crystal, case, method, mean Born dynamical charge of Y [e], mean Born dynamical charge of Hf [e], mean Born dynamical charge of Zr [e], mean Born dynamical charge of O [e]
"P42/nmc-phase Hf₀.₅Zr₀.₅O₂ whose cation sites are 6.25% Y and whose O sites are 1.56% vacant, the vacancies compensating the dopant", "clamped to the polar phase's (001) plane at -3% biaxial strain, in its own lowest orientation, one quasi-random Hf15Zr15Y2O63 cell", r2SCAN+rVV10, 3.98, 5.29, 5.40, -2.67